First-principles data

Crystal & Case & Method & Remark & Result \\
\hline
methylated a-SiO$_{2}$ representing SiOCH, with surface densities of 2.8 nm⁻² for Si-CH$_{3}$ and 1.4 nm⁻² for OH & reaction O-H* + SiH2I2 → O-SiH2I* + HI, 1.45 nm² cell & optB88-vdW//r2SCAN+rVV10 & r2SCAN+rVV10 missed its lab check on barriers; one patch of a glass that a learned potential made; the slab may have a lower form & activation barrier from the adsorbed state 0.94 eV; ΔE‡ relative to the separated reactants 0.16 eV \\
amorphous HfO$_{2}$ with 6.7×10¹⁴ OH/cm² & reaction C6H11O* + H2O → C6H12O + OH* at a full inhibitor layer of 3-hexyne (bound by hexyne + H* → C6H11*; 2.5 per nm²), 1.19 nm² cell & optB88-vdW//r2SCAN+rVV10 & r2SCAN+rVV10 missed its lab check on layers' densities and losses; one patch of a glass that a learned potential made & activation barrier from the adsorbed state 0.87 eV; ΔE‡ relative to the separated reactants -0.10 eV; final-state energy with products adsorbed, relative to reactants at infinite separation -0.18 eV; ΔE, separated reactants → separated products 0.66 eV; byproduct desorption energy, E$_{des}$ 0.84 eV \\
otherwise clean GaN(10-10), strained by −3.0% in its plane & reaction NH3(g) + CH3* → NH2* + CH4(g) (exchange with a surface group; the molecule's H atom bonds to the surface group's C atom, and the rest of the molecule stays on the surface) at a surface Ga atom, a neighbouring N bears H, 1.24 nm² cell & RPBE//r2SCAN+rVV10 & not checked against measurements & activation energy from the adsorbed state 1.57 eV; ΔE$_{TS}$ with reactants at infinite separation as reference 0.53 eV; E$_{b}$,rev referenced to the adsorbed products 1.08 eV \\
Mo(110) (clean surface) & reaction MoO2Cl2 → MoO2Cl2* (between the inhibitors) at a full inhibitor layer of ethanethiol (bound by EtSH → C2H5S* + ½ H2; 5.9 per nm²), 1.54 nm² cell & rev-vdW-DF2//r2SCAN+rVV10 & not checked against measurements; the adsorbed precursor is ionized, so this holds only at about one per cell; the inhibitors move aside, over an unknown barrier; the top may be a constrained point on the way into the layer & activation barrier from the adsorbed state 1.02 eV \\
otherwise clean Si(001)-2×1, with its top two layers of Ge & reaction H* + H* → H2(g) (recombinative desorption) at the two atoms of one dimer (Ge-H and Ge-H), 2.36 nm² cell & HSE06-D3(BJ)//r2SCAN+rVV10 & r2SCAN+rVV10 missed its lab check on barriers; a higher saddle may lie on the way; other bonds change too; the surface rearranged as it relaxed & E$_{act}$ 1.98 eV; E$_{b}$,rev referenced to the adsorbed products 0.92 eV \\
NH$_{2}$/NH-terminated amorphous Si$_{3}$N$_{4}$ (4.3 NH$_{2}$/nm², 4.3 NH/nm²) & reaction HCOOH → O2CH* + H* (by O-H scission, opening one of the surface's Si-N bonds), 1.16 nm² cell & r2SCAN+rVV10 & this method missed its lab check on barriers; its edge-sharing tetrahedra may be unusually reactive; one patch of a glass that a learned potential made; the saddle may be that of another motion; the slab has a lower form & activation barrier from the adsorbed state 0.41 eV; ΔE‡ relative to the separated reactants -0.61 eV; largest E$_{a}$ from a path minimum 0.49 eV \\
TiN(100) (clean surface) & reaction [C2H3O2]* + Mo(C6H6)2 → [C2H3O2]Mo(C6H6)* + C6H6 at a full inhibitor layer of acetic acid (bound by AcOH → C2H3O2* + ½ H2; 5.6 per nm²), less one molecule per cell,, 1.78 nm² cell & r2SCAN+rVV10 & not checked against measurements; from a constrained structure, not a true saddle & activation barrier from the adsorbed state 3.68 eV \\
(110)-oriented silicon terminated with one hydrogen per topmost surface atom & reaction Si-H* + SnCl4 → Si-Cl* + SnHCl3, 1.25 nm² cell & HSE06-D3(BJ)//r2SCAN+rVV10 & r2SCAN+rVV10 missed its lab check on barriers & activation barrier from the adsorbed state 1.40 eV; ΔE‡ relative to the separated reactants 0.91 eV \\
amorphous Al$_{2}$O$_{3}$ with 7.2×10¹⁴ OH/cm² & reaction acetone → acetone* (bound by its C and its O), 1.11 nm² cell & optB88-vdW//r2SCAN+rVV10 & r2SCAN+rVV10 missed its lab check on barriers; a lower path may exist; includes a surface proton's move; one patch of a glass that a learned potential made; the slab has a lower form & activation barrier from the adsorbed state 1.13 eV \\
hydroxylated wurtzite ZnO(0001) with 5.6 bridging OH/nm² & reaction O-H* + Ga(NMe2)3 → O-Ga(NMe2)2* + HNMe2 (first ligand exchange), 1.08 nm² cell & RPBE//r2SCAN+rVV10 & r2SCAN+rVV10 missed its lab check on barriers; a higher saddle may lie on the way; the polar slab has an unscreened field & activation energy from the adsorbed state 0.44 eV; ΔE$_{TS}$ with reactants at infinite separation as reference 0.03 eV; E$_{b}$,rev referenced to the adsorbed products 1.29 eV; overall barrier height, largest energy difference between any state and a later, higher one, counting desorption 0.44 eV \\
Cu(111) (clean surface) & reaction OctSH → C8H17S* + H* (by S-H scission; OctSH = 1-octanethiol), 1.48 nm² cell & optB88-vdW//r2SCAN+rVV10 & r2SCAN+rVV10 missed its lab check on barriers & activation barrier from the adsorbed state 0.63 eV; ΔE‡ relative to the separated reactants -0.83 eV \\
Ru(0001) (clean surface) & reaction RuO4 → RuO3* + O* at a full inhibitor layer of N,N-dimethylaniline (bound by PhNMe2 → C8H10N* + ½ H2; 1.9 per nm²), 1.57 nm² cell & rev-vdW-DF2//r2SCAN+rVV10 & not checked against measurements; from a constrained structure, not a true saddle; its electronic state is in doubt; other bonds change too; the inhibitors move aside, over an unknown barrier & activation barrier from the adsorbed state 0.09 eV \\
amorphous Ta$_{2}$O$_{5}$ with 4.7×10¹⁴ OH/cm² & reaction O-H* + Ru(tmm)(CO)3 → O-Ru(CO)3(tmm·H)* (Ru(tmm)(CO)3 = tricarbonyl(trimethylenemethane)ruthenium), 1.27 nm² cell & ωB97M-V//r2SCAN+rVV10 & r2SCAN+rVV10 missed its lab check on barriers; a lower path may exist; one patch of a glass that a learned potential made; the slab has a lower form & activation barrier from the adsorbed state 1.28 eV; ΔE‡ relative to the separated reactants 0.24 eV \\
fluorinated (010)-oriented beta-phase Ga$_{2}$O$_{3}$, fluorine areal density 11.6×10¹⁴ cm⁻² & ligand transfer F* + AlCl(CH3)2 → Cl* + AlF(CH3)2, which hands Cl to a top Ga atom (originally bonded to 3 F and 2 O; already with 1 Cl in place of as many F), 1.37 nm² cell & r2SCAN+rVV10 & this method missed its lab check on barriers; a higher saddle may lie on the way; the surface is metastable, as it has a lower form & activation energy from the adsorbed state 0.49 eV; saddle-point energy relative to the separated reactants -1.67 eV \\